Computed values

r2SCAN predicts that rhombohedral Ag<sub>2</sub>Ca<sub>4</sub>Ge (space group #166) has an Ag 4d orbital occupancy per atom of 9.9, a normalized first moment of the occupied Ag 4d projected density of states about E<sub>F</sub> of -5.23 eV, a Ge 4s orbital occupancy per atom of 1.8, a normalized first moment of the occupied Ge 4s projected density of states about E<sub>F</sub> of -8.13 eV, a Ge 4p orbital occupancy per atom of 4.2 and a normalized first moment of the occupied Ge 4p projected density of states about E<sub>F</sub> of -1.80 eV.
r2SCAN predicts that tetragonal AuCu<sub>2</sub>Ni (space group #119) has a Ni 3d orbital occupancy per atom of 9.0, a normalized first moment of the occupied Ni 3d projected density of states about E<sub>F</sub> of -1.11 eV, a Cu 3d orbital occupancy per atom of 9.8, a normalized first moment of the occupied Cu 3d projected density of states about E<sub>F</sub> of -2.69 eV, an Au 5d orbital occupancy per atom of 9.7 and a normalized first moment of the occupied Au 5d projected density of states about E<sub>F</sub> of -5.14 eV.
r2SCAN predicts that LaPd2Sn (space group P63/mmc) has a La 5d orbital occupancy per atom of 2.0, a normalized first moment of the occupied La 5d projected density of states about E<sub>F</sub> of -2.53 eV, a La 4f orbital occupancy per atom of 0.2, a normalized first moment of the occupied La 4f projected density of states about E<sub>F</sub> of -2.20 eV, a Pd 4d orbital occupancy per atom of 9.3 and a normalized first moment of the occupied Pd 4d projected density of states about E<sub>F</sub> of -3.22 eV.
r2SCAN predicts that monoclinic Au<sub>2</sub>PtBa<sub>6</sub>O (space group #14) has a Ba 5p orbital occupancy per atom of 6.0, a normalized first moment of the occupied Ba 5p projected density of states about E<sub>F</sub> of -14.22 eV, a Pt 5d orbital occupancy per atom of 9.5, a normalized first moment of the occupied Pt 5d projected density of states about E<sub>F</sub> of -3.02 eV, an Au 5d orbital occupancy per atom of 9.8 and a normalized first moment of the occupied Au 5d projected density of states about E<sub>F</sub> of -4.50 eV.
r2SCAN predicts that rhombohedral Ir<sub>3</sub>RhLa<sub>2</sub> (space group #166) has an Ir 5d orbital occupancy per atom of 7.9 and a normalized first moment of the occupied Ir 5d projected density of states about E<sub>F</sub> of -2.66 eV.
r2SCAN gives FrRb(O2)2 (space group C2/m) a Rb 4p orbital occupancy per atom of 6.0, a normalized first moment of the occupied Rb 4p projected density of states about the VBM of -10.79 eV, an O 2p orbital occupancy per atom of 4.3 and a normalized first moment of the occupied O 2p projected density of states about the VBM of -4.54 eV.
r2SCAN gives rhombohedral Mn<sub>2</sub>Zr (space group #166) a Zr 4d orbital occupancy per atom of 3.2, a normalized first moment of the occupied Zr 4d projected density of states about E<sub>F</sub> of -1.75 eV, a Mn 3d orbital occupancy per atom of 5.7 and a normalized first moment of the occupied Mn 3d projected density of states about E<sub>F</sub> of -2.70 eV.
r2SCAN gives tetragonal Ga<sub>4</sub>Pd<sub>3</sub>IrCa<sub>2</sub> (space group #115) an Ir 5d orbital occupancy per atom of 8.2, a normalized first moment of the occupied Ir 5d projected density of states about E<sub>F</sub> of -2.61 eV, a Pd 4d orbital occupancy per atom of 9.3, a normalized first moment of the occupied Pd 4d projected density of states about E<sub>F</sub> of -3.63 eV, a Ga 4s orbital occupancy per atom of 1.3 and a normalized first moment of the occupied Ga 4s projected density of states about E<sub>F</sub> of -6.70 eV.